First-principles data

Electrons as charge carriers in CsAs3O8 (C2/c, monoclinic) was studied in HSE06+SOC, where its thermopower S with 1e+18 carriers/cm³ at 600 K equals -492 uV/K, its thermopower S with 1e+19 carriers/cm³ at 600 K equals -296 uV/K and its thermopower S with 1e+20 carriers/cm³ at 600 K equals -123 uV/K.
Holes in Sr2PdF6 (Cmce, orthorhombic) was studied in r2SCAN+SOC (remark: The holes are so heavy that they may hop rather than move in bands, which the calculation assumes), where its thermopower S with 1e+18 carriers/cm³ at 600 K equals 825 uV/K, its thermopower S with 1e+19 carriers/cm³ at 600 K equals 626 uV/K, its thermopower S with 1e+20 carriers/cm³ at 600 K equals 427 uV/K and its thermopower S with 1e+21 carriers/cm³ at 600 K equals 223 uV/K.
Within r2SCAN+SOC, electrons as charge carriers in thallic fluoride (Pnma, orthorhombic) is found to have a thermopower S with 1e+18 carriers/cm³ at 600 K of -438 uV/K, a thermopower S with 1e+19 carriers/cm³ at 600 K of -245 uV/K and a thermopower S with 1e+20 carriers/cm³ at 600 K of -89 uV/K.
Electrons in Cu2MgSiSe2S2 (C2) was studied in r2SCAN+SOC, where its thermopower S with 1e+18 carriers/cm³ at 600 K equals -394 uV/K, its thermopower S with 1e+19 carriers/cm³ at 600 K equals -206 uV/K and its thermopower S with 1e+20 carriers/cm³ at 600 K equals -81 uV/K.